Relaxed structures from a DFT study of these cases:
- MoO2Cl2 adsorbed on a full inhibitor layer of butylsilane (bound by SiH3(nBu) → SiC4H11* + ½ H2; 5.6 per nm²) on bare TiN(100)
- the reaction [C4H10Si]H* + MoO2Cl2 → [C4H10Si]MoO2Cl* + HCl at a full inhibitor layer of butylsilane (bound by SiH3(nBu) → SiC4H11* + ½ H2; 5.6 per nm²) on bare TiN(100)
- the reaction MoO2Cl2 → MoO2Cl2* (between the inhibitors) at a full inhibitor layer of butylsilane (bound by SiH3(nBu) → SiC4H11* + ½ H2; 5.6 per nm²) on bare TiN(100)
- MoO2Cl2 adsorbed on a full inhibitor layer of butylsilane (bound by SiH3(nBu) → SiC4H11* + ½ H2; 5.6 per nm²), less one molecule per cell, on bare TiN(100)
- the reaction [C4H10Si]H* + MoO2Cl2 → [C4H10Si]MoO2Cl* + HCl at a full inhibitor layer of butylsilane (bound by SiH3(nBu) → SiC4H11* + ½ H2; 5.6 per nm²), less one molecule per cell, on bare TiN(100)
- the reaction MoO2Cl2 → MoO2Cl2* (between the inhibitors) at a full inhibitor layer of butylsilane (bound by SiH3(nBu) → SiC4H11* + ½ H2; 5.6 per nm²), less one molecule per cell, on bare TiN(100)

They can include metastable forms and reference structures, such as a clean host or a free molecule. Learned potentials proposed many of the starting structures, and made any amorphous part.

A slab (C40Cl2H110MoN80O2Si10Ti80), relaxed in r2SCAN+rVV10 with the first 80 atoms held:
325
Lattice="13.3585 0 0 0 13.3585 0 0 0 32.5" pbc="T T F"
N 0 0 6
N 6.679 0 6
Ti 4.676 0.668 6
Ti 11.355 0.668 6
N 2.672 1.336 6
N 9.351 1.336 6
Ti 0.668 2.004 6
Ti 7.347 2.004 6
N 5.343 2.672 6
N 12.023 2.672 6
Ti 3.34 3.34 6
Ti 10.019 3.34 6
N 1.336 4.008 6
N 8.015 4.008 6
Ti 6.011 4.676 6
Ti 12.691 4.676 6
N 4.008 5.343 6
N 10.687 5.343 6
Ti 2.004 6.011 6
Ti 8.683 6.011 6
N 0 6.679 6
N 6.679 6.679 6
Ti 4.676 7.347 6
Ti 11.355 7.347 6
N 2.672 8.015 6
N 9.351 8.015 6
Ti 0.668 8.683 6
Ti 7.347 8.683 6
N 5.343 9.351 6
N 12.023 9.351 6
Ti 3.34 10.019 6
Ti 10.019 10.019 6
N 1.336 10.687 6
N 8.015 10.687 6
Ti 6.011 11.355 6
Ti 12.691 11.355 6
N 4.008 12.023 6
N 10.687 12.023 6
Ti 2.004 12.691 6
Ti 8.683 12.691 6
Ti 0 0 8.112
Ti 6.679 0 8.112
N 4.676 0.668 8.112
N 11.355 0.668 8.112
Ti 2.672 1.336 8.112
Ti 9.351 1.336 8.112
N 0.668 2.004 8.112
N 7.347 2.004 8.112
Ti 5.343 2.672 8.112
Ti 12.023 2.672 8.112
N 3.34 3.34 8.112
N 10.019 3.34 8.112
Ti 1.336 4.008 8.112
Ti 8.015 4.008 8.112
N 6.011 4.676 8.112
N 12.691 4.676 8.112
Ti 4.008 5.343 8.112
Ti 10.687 5.343 8.112
N 2.004 6.011 8.112
N 8.683 6.011 8.112
Ti 0 6.679 8.112
Ti 6.679 6.679 8.112
N 4.676 7.347 8.112
N 11.355 7.347 8.112
Ti 2.672 8.015 8.112
Ti 9.351 8.015 8.112
N 0.668 8.683 8.112
N 7.347 8.683 8.112
Ti 5.343 9.351 8.112
Ti 12.023 9.351 8.112
N 3.34 10.019 8.112
N 10.019 10.019 8.112
Ti 1.336 10.687 8.112
Ti 8.015 10.687 8.112
N 6.011 11.355 8.112
N 12.691 11.355 8.112
Ti 4.008 12.023 8.112
Ti 10.687 12.023 8.112
N 2.004 12.691 8.112
N 8.683 12.691 8.112
N 6.687 0.003 10.232
Ti 4.678 0.655 10.213
Ti 11.353 0.687 10.223
N 2.674 1.342 10.249
Ti 10.014 3.327 10.222
N 8.015 4.015 10.246
Ti 5.998 4.684 10.238
Ti 12.703 4.668 10.213
N 10.683 5.352 10.237
Ti 2.004 6.016 10.25
Ti 8.665 6.024 10.229
N 6.675 6.68 10.241
N 13.354 6.686 10.238
Ti 4.672 7.341 10.248
Ti 11.354 7.374 10.234
N 2.673 8.017 10.244
N 9.348 8.024 10.233
Ti 0.669 8.692 10.228
Ti 7.343 8.689 10.227
N 5.342 9.354 10.238
N 12.023 9.358 10.247
Ti 3.343 10.023 10.222
Ti 10.016 10.026 10.233
N 1.332 10.693 10.237
N 8.018 10.686 10.247
Ti 6.019 11.358 10.228
Ti 12.676 11.356 10.229
N 4.013 12.011 10.239
N 10.686 12.032 10.237
Ti 2.013 12.696 10.229
Ti 8.693 12.698 10.231
N -0.001 0 10.263
N 9.348 1.335 10.258
Ti 0.655 2.018 10.313
Ti 7.345 2.017 10.263
N 5.339 2.673 10.251
N 12.018 2.677 10.258
Ti 3.344 3.338 10.271
N 1.342 4.008 10.286
N 4.001 5.339 10.27
Ti 6.679 0.004 12.296
N 4.688 0.629 12.257
N 11.366 0.675 12.285
Ti 2.687 1.192 12.307
N 0.687 1.99 12.327
Ti 5.44 2.653 12.335
N 9.982 3.352 12.319
Ti 8.01 4.044 12.319
N 5.988 4.669 12.322
N 12.645 4.707 12.273
Ti 10.675 5.348 12.265
N 1.983 6.036 12.286
N 8.707 6.036 12.303
Ti 13.338 6.746 12.299
N 11.324 7.349 12.299
N 4.709 7.367 12.329
Ti 9.344 8.04 12.304
N 0.692 8.705 12.321
N 7.323 8.673 12.298
Ti 5.337 9.359 12.314
N 3.318 10.011 12.306
N 10.048 10.038 12.321
Ti 1.328 10.72 12.286
N 6.045 11.363 12.322
N 12.677 11.364 12.346
Ti 10.671 12.018 12.305
N 2.018 12.672 12.334
N 8.663 12.669 12.299
Ti 9.332 1.34 12.397
N 7.385 2.02 12.385
Ti 4.01 5.441 12.357
Ti 6.698 6.697 12.377
Ti 2.661 8.06 12.383
Ti 12.02 9.357 12.389
Ti 8.01 10.696 12.386
Ti 4.047 11.984 12.375
Ti 13.3 13.356 12.408
Ti 12.01 2.677 12.465
Ti 1.196 4.045 12.467
N 3.366 3.32 12.756
H 3.353 1.098 14.108
H 6.658 0.188 14.242
H 13.127 6.918 14.242
H 9.142 8.219 14.237
H 10.528 12.173 14.242
H 7.855 4.328 14.271
H 10.677 5.1 14.325
H 3.792 5.713 14.329
H 5.156 9.605 14.263
H 1.169 11.069 14.35
O 0.114 0.052 14.41
Mo 0.4 2.189 14.417
Si 3.527 2.621 14.372
O 11.783 2.797 14.465
Si 7.143 5.652 14.748
Si 8.395 9.508 14.731
Si 9.702 0.041 14.781
Si 5.869 1.38 14.82
Cl 0.88 4.51 14.772
Si 3.202 7.114 14.768
Si 12.373 8.189 14.753
Si 4.41 10.885 14.77
H 2.031 2.319 14.933
Si 0.366 12.009 15.244
H 8.474 12.63 15.181
Si 10.918 3.938 15.289
H 11.165 7.459 15.257
H 7.194 8.792 15.269
H 3.201 10.169 15.295
H 5.965 4.974 15.372
H 12.439 11.306 15.445
H 9.587 3.349 15.537
H 2.016 6.598 15.496
H 4.89 0.529 15.558
H 8.037 1.736 15.932
H 7.095 3.19 15.921
H 9.15 6.611 15.89
H 5.222 8.13 15.899
H 10.37 10.426 15.947
H 6.366 11.83 16.004
C 7.029 2.118 16.117
C 3.88 3.224 16.13
H 4.909 3.593 16.132
H 0.871 9.191 16.135
H 11.63 0.686 16.237
C 8.286 6.024 16.223
C 4.381 7.501 16.205
C 9.497 9.831 16.242
C 0.07 8.462 16.312
C 5.506 11.212 16.292
C 10.678 0.183 16.411
H 4.815 6.539 16.501
H 0.584 7.507 16.468
H 9.889 8.847 16.529
H 3.903 2.23 16.602
H 2.994 5.136 16.64
H 8.676 5.051 16.552
H 5.922 10.233 16.562
H 12.708 4.854 16.702
H 11.258 5.82 16.692
H 10.923 12.502 16.668
H 2.057 12.996 16.686
Cl 0.268 2.036 16.838
C 11.623 4.788 16.793
C 1.355 12.16 16.805
H 1.97 11.254 16.867
C 3.025 4.116 17.025
H 2.001 3.751 17.054
H 7.287 7.7 17.16
H 3.296 9.108 17.174
H 8.491 11.479 17.215
H 4.467 12.822 17.314
H 9.775 1.877 17.41
C 7.629 6.696 17.428
C 3.661 8.103 17.414
H 12.196 9.79 17.501
C 8.809 10.459 17.454
C 4.827 11.808 17.528
C 9.977 0.819 17.61
C 6.633 1.899 17.584
H 2.766 7.512 17.642
C 12.657 8.802 17.584
H 5.546 1.854 17.703
H 6.729 6.142 17.718
H 11.825 8.097 17.705
H 7.892 9.906 17.688
H 8.999 0.349 17.765
H 3.938 11.225 17.788
H 7.002 0.929 17.928
H 13.223 13.169 17.993
H 6.801 3.968 18.111
C 0.552 12.331 18.097
C 11.269 4.27 18.185
H 11.684 3.27 18.324
H 10.183 4.18 18.297
H 9.468 7.331 18.332
H 13.295 11.443 18.273
H 8.257 3.045 18.403
C 3.58 4.121 18.447
H 5.454 8.731 18.414
H 10.623 11.022 18.449
H 6.7 12.32 18.44
C 7.166 3.006 18.489
H 4.585 4.563 18.453
C 8.567 6.779 18.626
C 4.544 8.169 18.654
H 1.017 9.437 18.713
C 9.701 10.48 18.69
C 5.756 11.853 18.736
H 11.75 1.204 18.756
H 3.699 3.086 18.788
C 0.176 8.742 18.83
C 10.785 0.71 18.902
H 8.902 5.769 18.885
H 4.877 7.156 18.907
H 0.622 7.743 18.896
H 10.012 9.457 18.927
H 6.016 10.829 19.025
H 2.127 0.045 19.076
H 12.901 5.283 19.133
H 2.503 5.894 19.088
H 11.416 6.207 19.101
H 11.015 13.016 19.096
C 11.816 5.2 19.263
C 1.447 12.575 19.305
C 2.672 4.865 19.416
H 1.699 4.372 19.48
H 2.081 11.695 19.469
H 7.57 8.434 19.613
H 3.516 9.81 19.63
H 4.91 0.261 19.666
H 8.713 12.128 19.692
C 7.933 7.43 19.847
C 6.767 2.841 19.948
C 3.852 8.795 19.856
C 9.046 11.111 19.91
C 5.173 12.591 19.931
H 9.878 2.372 19.966
C 10.077 1.308 20.108
H 5.682 2.885 20.065
H 2.972 8.216 20.148
C 12.777 9.051 20.113
H 12.325 10.045 20.075
H 7.079 6.848 20.201
H 8.172 10.542 20.232
H 9.119 0.816 20.288
H 7.101 1.88 20.342
H 11.969 8.331 20.273
H 4.266 12.104 20.296
H 0.077 0.45 20.44
H 3.098 4.901 20.421
H 7.202 3.626 20.571
C 0.66 12.894 20.569
C 11.496 4.743 20.678
H 8.645 7.517 20.671
H 4.519 8.851 20.719
H 10.416 4.685 20.838
H 9.739 11.163 20.753
H 13.321 12.089 20.814
H 5.885 12.633 20.759
H 11.911 3.751 20.874
H 10.677 1.202 21.015
H 0.076 9.016 20.985
H 11.905 5.43 21.422
H 1.32 13.035 21.427

A slab (C40Cl2H110MoN80O2Si10Ti80, net moment 0.9 μB), relaxed in r2SCAN+rVV10 with the first 80 atoms held:
325
Lattice="13.3585 0 0 0 13.3585 0 0 0 32.5" pbc="T T F"
N 0 0 6
N 6.679 0 6
Ti 4.676 0.668 6
Ti 11.355 0.668 6
N 2.672 1.336 6
N 9.351 1.336 6
Ti 0.668 2.004 6
Ti 7.347 2.004 6
N 5.343 2.672 6
N 12.023 2.672 6
Ti 3.34 3.34 6
Ti 10.019 3.34 6
N 1.336 4.008 6
N 8.015 4.008 6
Ti 6.011 4.676 6
Ti 12.691 4.676 6
N 4.008 5.343 6
N 10.687 5.343 6
Ti 2.004 6.011 6
Ti 8.683 6.011 6
N 0 6.679 6
N 6.679 6.679 6
Ti 4.676 7.347 6
Ti 11.355 7.347 6
N 2.672 8.015 6
N 9.351 8.015 6
Ti 0.668 8.683 6
Ti 7.347 8.683 6
N 5.343 9.351 6
N 12.023 9.351 6
Ti 3.34 10.019 6
Ti 10.019 10.019 6
N 1.336 10.687 6
N 8.015 10.687 6
Ti 6.011 11.355 6
Ti 12.691 11.355 6
N 4.008 12.023 6
N 10.687 12.023 6
Ti 2.004 12.691 6
Ti 8.683 12.691 6
Ti 0 0 8.112
Ti 6.679 0 8.112
N 4.676 0.668 8.112
N 11.355 0.668 8.112
Ti 2.672 1.336 8.112
Ti 9.351 1.336 8.112
N 0.668 2.004 8.112
N 7.347 2.004 8.112
Ti 5.343 2.672 8.112
Ti 12.023 2.672 8.112
N 3.34 3.34 8.112
N 10.019 3.34 8.112
Ti 1.336 4.008 8.112
Ti 8.015 4.008 8.112
N 6.011 4.676 8.112
N 12.691 4.676 8.112
Ti 4.008 5.343 8.112
Ti 10.687 5.343 8.112
N 2.004 6.011 8.112
N 8.683 6.011 8.112
Ti 0 6.679 8.112
Ti 6.679 6.679 8.112
N 4.676 7.347 8.112
N 11.355 7.347 8.112
Ti 2.672 8.015 8.112
Ti 9.351 8.015 8.112
N 0.668 8.683 8.112
N 7.347 8.683 8.112
Ti 5.343 9.351 8.112
Ti 12.023 9.351 8.112
N 3.34 10.019 8.112
N 10.019 10.019 8.112
Ti 1.336 10.687 8.112
Ti 8.015 10.687 8.112
N 6.011 11.355 8.112
N 12.691 11.355 8.112
Ti 4.008 12.023 8.112
Ti 10.687 12.023 8.112
N 2.004 12.691 8.112
N 8.683 12.691 8.112
N 6.685 0.004 10.235
Ti 4.677 0.659 10.215
Ti 11.353 0.681 10.22
Ti 10.009 3.326 10.218
N 8.015 4.015 10.244
Ti 6.001 4.682 10.24
Ti 12.704 4.671 10.214
N 10.684 5.351 10.236
Ti 2.008 6.02 10.242
Ti 8.668 6.023 10.23
N 6.678 6.679 10.242
N 13.355 6.686 10.235
Ti 4.675 7.341 10.247
Ti 11.354 7.374 10.231
N 2.675 8.018 10.243
N 9.349 8.023 10.233
Ti 0.669 8.692 10.228
Ti 7.344 8.689 10.228
N 5.343 9.355 10.238
N 12.025 9.357 10.248
Ti 3.342 10.023 10.223
Ti 10.018 10.025 10.235
N 1.333 10.694 10.239
N 8.018 10.685 10.247
Ti 6.018 11.358 10.23
Ti 12.679 11.354 10.229
N 4.011 12.013 10.242
N 10.686 12.03 10.236
Ti 2.012 12.698 10.23
Ti 8.691 12.696 10.228
N 13.357 -0.001 10.263
N 2.67 1.344 10.261
N 9.349 1.333 10.256
Ti 0.657 2.013 10.341
Ti 7.343 2.016 10.261
N 5.337 2.673 10.255
N 12.016 2.677 10.256
Ti 3.345 3.337 10.251
N 1.344 4.009 10.275
N 4.002 5.338 10.269
N 4.69 0.627 12.244
Ti 6.683 0.001 12.298
N 11.368 0.676 12.288
Ti 2.655 1.211 12.341
Ti 5.441 2.655 12.342
N 9.992 3.344 12.321
Ti 8.019 4.041 12.316
N 5.991 4.667 12.325
N 12.66 4.699 12.288
Ti 10.688 5.349 12.266
N 1.986 6.037 12.285
N 8.713 6.035 12.3
Ti 13.338 6.741 12.295
N 11.325 7.347 12.299
N 4.713 7.364 12.328
Ti 9.344 8.037 12.304
N 0.694 8.703 12.32
N 7.325 8.673 12.299
Ti 5.338 9.359 12.313
N 3.319 10.01 12.304
N 10.048 10.036 12.319
Ti 1.329 10.717 12.287
N 6.043 11.364 12.322
N 12.676 11.355 12.345
Ti 10.673 12.023 12.305
N 2.014 12.675 12.344
N 8.66 12.668 12.299
Ti 9.331 1.331 12.395
N 0.66 2.002 12.352
N 7.381 2.018 12.383
Ti 11.972 2.672 12.421
Ti 1.225 4.074 12.414
Ti 4.016 5.436 12.357
Ti 6.7 6.696 12.379
Ti 2.662 8.052 12.382
Ti 12.022 9.354 12.392
Ti 8.013 10.694 12.385
Ti 4.043 11.992 12.376
Ti 13.308 13.342 12.413
N 3.366 3.321 12.783
H 3.432 1.098 14.05
H 6.655 0.185 14.248
H 13.128 6.884 14.242
H 9.144 8.216 14.235
H 10.522 12.169 14.241
H 7.877 4.321 14.266
H 10.73 5.066 14.31
H 3.806 5.712 14.329
H 5.159 9.605 14.261
H 1.167 11.024 14.349
O 0.091 -0.001 14.424
Si 3.486 2.611 14.402
O 11.867 2.775 14.424
Mo 0.512 2.113 14.479
Si 7.18 5.654 14.744
Si 12.378 8.163 14.749
Si 8.396 9.505 14.729
Si 9.697 0.038 14.781
Si 5.876 1.385 14.827
Cl 1.007 4.44 14.769
Si 3.213 7.11 14.77
Si 4.41 10.884 14.769
H 2.096 2.049 15.143
H 11.164 7.441 15.248
Si 0.356 11.954 15.247
H 8.471 12.624 15.182
Si 10.995 3.898 15.264
H 7.195 8.789 15.265
H 3.202 10.164 15.292
H 6.005 4.99 15.386
H 12.434 11.241 15.447
H 9.667 3.302 15.519
H 2.028 6.594 15.499
H 4.898 0.535 15.574
H 8.049 1.744 15.935
H 7.102 3.194 15.925
H 9.202 6.602 15.881
H 5.239 8.118 15.898
H 10.373 10.416 15.946
H 6.365 11.826 16.005
C 7.04 2.122 16.124
C 3.907 3.262 16.126
H 4.91 3.692 16.069
H 0.881 9.149 16.139
H 11.627 0.684 16.228
C 8.336 6.017 16.211
C 4.395 7.494 16.205
C 9.498 9.824 16.241
C 0.072 8.428 16.313
C 5.504 11.209 16.292
C 10.678 0.178 16.408
H 8.722 5.041 16.534
H 4.823 6.529 16.5
H 0.577 7.468 16.47
H 9.886 8.839 16.528
H 4.018 2.282 16.613
H 11.34 5.795 16.647
H 5.917 10.23 16.562
H 12.782 4.816 16.682
H 2.952 5.129 16.673
H 10.927 12.497 16.661
H 2.045 12.947 16.686
C 11.695 4.762 16.763
C 1.344 12.111 16.809
Cl 0.261 2.013 16.882
H 1.961 11.207 16.876
H 2.033 3.7 17.112
C 3.04 4.11 17.053
H 7.345 7.696 17.152
H 3.319 9.106 17.176
H 8.498 11.477 17.213
H 4.464 12.82 17.311
H 9.781 1.869 17.415
C 7.678 6.687 17.416
C 3.681 8.1 17.416
H 12.201 9.763 17.496
C 8.812 10.455 17.452
C 4.825 11.807 17.527
C 9.982 0.811 17.612
C 6.654 1.907 17.594
H 2.784 7.513 17.647
C 12.657 8.773 17.581
H 5.569 1.866 17.721
H 6.771 6.139 17.698
H 11.821 8.073 17.701
H 7.891 9.907 17.686
H 9.002 0.341 17.768
H 3.936 11.224 17.789
H 7.021 0.937 17.938
H 13.21 13.124 17.993
H 6.835 3.977 18.113
C 0.541 12.288 18.101
C 11.319 4.261 18.156
H 11.708 3.253 18.306
H 10.229 4.198 18.258
H 9.516 7.301 18.337
H 13.286 11.4 18.282
H 8.287 3.047 18.401
H 4.628 4.604 18.434
H 5.48 8.72 18.41
H 10.628 11.009 18.448
H 6.699 12.322 18.435
C 7.197 3.014 18.493
C 3.634 4.139 18.459
C 8.607 6.757 18.622
C 4.569 8.162 18.653
H 1.016 9.403 18.715
C 9.704 10.472 18.689
C 5.755 11.856 18.734
H 11.759 1.183 18.754
H 3.786 3.109 18.803
C 0.174 8.71 18.829
C 10.791 0.697 18.902
H 8.931 5.743 18.881
H 4.899 7.147 18.904
H 0.616 7.709 18.896
H 10.009 9.447 18.925
H 6.014 10.833 19.027
H 2.116 0.009 19.072
H 12.965 5.248 19.105
H 2.536 5.892 19.116
H 11.495 6.198 19.067
H 11.014 13.001 19.096
C 11.878 5.185 19.233
C 1.437 12.539 19.307
C 2.736 4.869 19.447
H 1.775 4.357 19.541
H 2.072 11.661 19.473
H 7.615 8.417 19.605
H 3.551 9.807 19.632
H 4.915 0.27 19.658
H 8.722 12.123 19.691
C 7.969 7.41 19.84
C 3.881 8.789 19.856
C 9.05 11.105 19.908
C 5.172 12.6 19.926
H 9.9 2.367 19.965
C 6.803 2.856 19.954
C 10.09 1.302 20.109
H 5.72 2.913 20.077
H 2.998 8.215 20.149
C 12.773 9.02 20.111
H 12.323 10.015 20.073
H 7.108 6.833 20.186
H 8.172 10.54 20.228
H 9.128 0.818 20.291
H 7.129 1.892 20.349
H 11.962 8.303 20.269
H 4.263 12.117 20.291
H 0.068 0.418 20.438
H 3.188 4.923 20.44
H 7.251 3.637 20.574
C 11.548 4.736 20.648
C 0.652 12.863 20.57
H 8.675 7.489 20.669
H 4.549 8.84 20.719
H 11.946 3.738 20.846
H 10.466 4.695 20.806
H 9.743 11.153 20.752
H 13.314 12.058 20.82
H 5.883 12.64 20.755
H 10.691 1.191 21.015
H 0.069 8.982 20.985
H 11.967 5.418 21.391
H 1.313 13.008 21.427

A slab (C40Cl2H110MoN80O2Si10Ti80), relaxed in r2SCAN+rVV10 with the first 80 atoms held:
325
Lattice="13.3585 0 0 0 13.3585 0 0 0 32.5" pbc="T T F"
N 0 0 6
N 6.679 0 6
Ti 4.676 0.668 6
Ti 11.355 0.668 6
N 2.672 1.336 6
N 9.351 1.336 6
Ti 0.668 2.004 6
Ti 7.347 2.004 6
N 5.343 2.672 6
N 12.023 2.672 6
Ti 3.34 3.34 6
Ti 10.019 3.34 6
N 1.336 4.008 6
N 8.015 4.008 6
Ti 6.011 4.676 6
Ti 12.691 4.676 6
N 4.008 5.343 6
N 10.687 5.343 6
Ti 2.004 6.011 6
Ti 8.683 6.011 6
N 0 6.679 6
N 6.679 6.679 6
Ti 4.676 7.347 6
Ti 11.355 7.347 6
N 2.672 8.015 6
N 9.351 8.015 6
Ti 0.668 8.683 6
Ti 7.347 8.683 6
N 5.343 9.351 6
N 12.023 9.351 6
Ti 3.34 10.019 6
Ti 10.019 10.019 6
N 1.336 10.687 6
N 8.015 10.687 6
Ti 6.011 11.355 6
Ti 12.691 11.355 6
N 4.008 12.023 6
N 10.687 12.023 6
Ti 2.004 12.691 6
Ti 8.683 12.691 6
Ti 0 0 8.112
Ti 6.679 0 8.112
N 4.676 0.668 8.112
N 11.355 0.668 8.112
Ti 2.672 1.336 8.112
Ti 9.351 1.336 8.112
N 0.668 2.004 8.112
N 7.347 2.004 8.112
Ti 5.343 2.672 8.112
Ti 12.023 2.672 8.112
N 3.34 3.34 8.112
N 10.019 3.34 8.112
Ti 1.336 4.008 8.112
Ti 8.015 4.008 8.112
N 6.011 4.676 8.112
N 12.691 4.676 8.112
Ti 4.008 5.343 8.112
Ti 10.687 5.343 8.112
N 2.004 6.011 8.112
N 8.683 6.011 8.112
Ti 0 6.679 8.112
Ti 6.679 6.679 8.112
N 4.676 7.347 8.112
N 11.355 7.347 8.112
Ti 2.672 8.015 8.112
Ti 9.351 8.015 8.112
N 0.668 8.683 8.112
N 7.347 8.683 8.112
Ti 5.343 9.351 8.112
Ti 12.023 9.351 8.112
N 3.34 10.019 8.112
N 10.019 10.019 8.112
Ti 1.336 10.687 8.112
Ti 8.015 10.687 8.112
N 6.011 11.355 8.112
N 12.691 11.355 8.112
Ti 4.008 12.023 8.112
Ti 10.687 12.023 8.112
N 2.004 12.691 8.112
N 8.683 12.691 8.112
N 6.677 0.01 10.237
Ti 4.665 0.669 10.228
Ti 11.363 0.672 10.229
N 2.67 1.343 10.235
N 9.355 1.328 10.24
Ti 0.674 2.009 10.227
Ti 7.355 2.011 10.219
N 12.027 2.677 10.238
Ti 10.019 3.339 10.225
Ti 3.342 3.354 10.214
Ti 12.685 4.688 10.245
Ti 1.994 5.997 10.217
N 0.001 6.687 10.242
Ti 4.684 7.341 10.212
Ti 11.345 7.347 10.249
N 2.667 8.023 10.238
Ti 0.651 8.696 10.231
Ti 7.349 8.702 10.235
N 12.022 9.349 10.249
N 5.338 9.36 10.233
Ti 3.339 10.046 10.228
Ti 10.025 10.016 10.246
N 1.334 10.694 10.232
N 8.02 10.693 10.241
Ti 6.01 11.367 10.227
Ti 12.689 11.361 10.231
N 4.009 12.03 10.248
N 10.688 12.028 10.238
Ti 2.002 12.696 10.233
Ti 8.685 12.695 10.222
N 0.003 13.356 10.248
N 5.342 2.669 10.257
N 1.333 4.003 10.257
N 8.012 4.018 10.286
N 4.001 5.348 10.255
N 10.68 5.345 10.277
Ti 8.683 6.016 10.281
N 6.682 6.684 10.26
N 9.345 8.015 10.27
Ti 6.005 4.677 10.357
Ti 6.669 0.023 12.285
N 4.659 0.664 12.334
N 11.392 0.679 12.319
Ti 2.659 1.333 12.302
N 0.647 1.982 12.302
N 7.361 1.989 12.342
Ti 12.027 2.675 12.313
N 3.351 3.349 12.278
N 10.036 3.285 12.257
N 5.988 4.675 12.339
N 12.736 4.692 12.34
N 1.984 6.013 12.33
Ti 0.013 6.709 12.315
N 11.336 7.335 12.331
N 4.643 7.37 12.275
Ti 2.676 8.024 12.269
N 0.699 8.707 12.303
N 7.322 8.721 12.273
Ti 5.321 9.418 12.291
N 3.31 10.018 12.297
N 10.06 10.043 12.33
Ti 1.329 10.707 12.305
N 12.669 11.342 12.301
N 6.036 11.376 12.321
Ti 10.684 12.031 12.312
N 2.033 12.708 12.32
N 8.661 12.682 12.301
Ti 0.001 0.009 12.389
Ti 9.387 1.305 12.371
Ti 5.292 2.659 12.427
Ti 8.017 3.873 12.402
Ti 1.323 3.994 12.396
Ti 3.932 5.342 12.434
Ti 10.78 5.338 12.411
Ti 6.587 6.75 12.376
Ti 9.355 8.107 12.351
Ti 12.048 9.363 12.395
Ti 8.007 10.732 12.381
Ti 4.005 12.027 12.394
N 8.683 6.084 12.682
H 9.029 4.102 13.984
H 2.549 1.488 14.231
H 12.074 2.828 14.24
H 5.11 9.553 14.239
H 1.13 10.879 14.235
H 6.521 0.316 14.32
H 13.243 6.933 14.267
H 2.753 7.738 14.327
H 9.141 8.4 14.326
H 10.517 12.283 14.255
O 5.339 2.615 14.409
Mo 6 4.694 14.44
Si 8.303 5.41 14.387
O 3.943 5.473 14.405
Si 9.766 0.208 14.745
Cl 6.32 7.123 14.737
Si 0.377 12.165 14.732
Si 1.727 2.706 14.798
Si 11.346 4.105 14.773
Si 12.537 8.256 14.754
Si 8.562 9.799 14.769
Si 4.359 10.829 14.752
H 7.333 3.818 14.976
Si 5.687 1.225 15.223
H 0.524 1.898 15.191
H 3.143 10.107 15.244
Si 3.082 6.574 15.274
H 12.536 11.443 15.266
H 8.566 12.851 15.286
H 4.435 0.463 15.425
H 11.367 7.583 15.393
H 10.267 3.325 15.456
H 7.369 9.3 15.498
H 1.774 5.952 15.566
H 0.015 5.144 15.807
H 10.063 6.415 15.753
H 11.719 1.224 15.884
H 1.188 9.24 15.885
H 10.598 10.813 15.866
C 9.09 5.976 15.987
H 2.324 13.121 15.961
H 6.225 11.803 16.142
C 10.877 0.612 16.229
H 3.655 3.412 16.216
C 12.534 4.555 16.187
C 0.341 8.628 16.213
C 9.757 10.195 16.192
C 1.471 12.495 16.245
C 5.408 11.091 16.317
C 2.743 2.846 16.408
H 9.292 5 16.449
H 12.95 3.59 16.499
H 0.754 7.658 16.518
H 10.186 9.232 16.495
H 5.904 10.127 16.48
H 1.89 11.519 16.521
H 3.061 1.814 16.614
H 7.394 2.224 16.622
H 8.244 7.86 16.642
H 11.311 13.02 16.558
H 4.859 7.511 16.709
H 3.402 8.47 16.671
H 7.316 0.487 16.832
C 6.697 1.39 16.769
Cl 5.726 4.667 16.844
C 3.773 7.441 16.778
C 8.348 6.839 17.012
H 9.68 2.2 17.106
H 11.58 6.248 17.129
H 8.664 11.81 17.142
H 0.388 0.733 17.226
H 7.338 6.453 17.153
H 12.634 10.252 17.173
C 10.196 1.286 17.422
C 11.909 5.243 17.404
C 13.03 9.265 17.432
C 9.06 10.822 17.402
H 1.772 4.442 17.483
H 4.19 12.443 17.497
C 0.759 13.088 17.46
C 4.639 11.449 17.585
C 2.051 3.399 17.652
H 11.011 4.699 17.715
H 12.163 8.663 17.733
H 8.187 10.218 17.678
H 3.796 10.756 17.709
H 13.23 12.488 17.7
H 9.419 0.627 17.825
H 1.113 2.862 17.833
H 5.227 2.413 17.965
C 5.925 1.587 18.075
H 11.98 2.258 18.109
C 3.393 6.919 18.163
H 5.326 0.697 18.296
H 0.402 5.864 18.295
H 3.799 5.916 18.305
H 2.305 6.836 18.256
H 10.012 7.363 18.285
H 1.502 9.97 18.299
H 10.846 11.566 18.341
H 2.558 0.367 18.432
C 9.038 6.87 18.37
C 11.183 1.633 18.531
C 12.843 5.35 18.602
C 0.623 9.394 18.616
C 9.977 10.953 18.613
H 3.858 3.833 18.724
H 9.243 5.846 18.701
H 6.362 12.069 18.715
C 1.66 13.153 18.688
C 5.514 11.383 18.832
H 11.671 0.715 18.872
C 2.912 3.317 18.913
H 13.148 4.347 18.911
H 0.995 8.399 18.886
H 10.376 9.964 18.867
H 5.949 10.379 18.903
H 2.008 12.144 18.932
H 7.487 2.735 18.979
H 3.175 2.272 19.106
H 5.015 7.917 19.144
H 7.944 8.593 19.112
H 3.539 8.855 19.081
C 6.854 1.881 19.246
C 3.927 7.845 19.252
H 7.532 1.031 19.393
H 10.047 3.267 19.398
C 8.191 7.574 19.422
H 11.973 7.11 19.535
H 7.251 7.039 19.58
H 12.952 11.035 19.591
H 8.897 12.552 19.605
H 0.617 1.415 19.679
C 10.547 2.347 19.714
C 12.232 6.079 19.79
C 13.348 10.046 19.836
C 9.284 11.554 19.827
C 0.992 0.415 19.906
H 2.021 4.968 20.006
H 11.32 5.585 20.133
H 8.438 10.937 20.142
C 4.756 11.705 20.112
H 4.315 12.704 20.069
H 9.795 1.718 20.198
C 2.252 3.911 20.15
H 12.517 9.446 20.216
H 0.143 13.174 20.243
H 3.939 10.995 20.272
H 5.479 3.067 20.425
H 1.319 3.4 20.396
H 8.71 7.635 20.381
C 6.108 2.181 20.538
H 11.293 2.614 20.466
H 12.93 6.111 20.63
H 0.712 10.167 20.646
H 1.69 0.502 20.742
C 3.575 7.392 20.661
H 9.967 11.644 20.675
H 5.46 1.348 20.824
H 2.491 7.341 20.798
H 3.979 6.398 20.866
H 2.909 3.83 21.02
H 5.409 11.664 20.987
H 6.798 2.364 21.364
H 3.974 8.078 21.411
